A free-standing 1.14 nm thick (001) film of TaP (space group I41md) (8 atomic layers, unlike faces with the top one Ta-terminated, with 9 O atoms/nm² adsorbed in an ordered layer on the top face, 300 K, current along the more conductive in-plane <100> axis) was studied in RPBE on rescaled r2SCAN geometries (remark: not checked against measurements; for the clean film: functionals differ widely on its moments), where its fraction of the adsorbate-free film's ballistic conductance along the same lattice direction equals 0.748.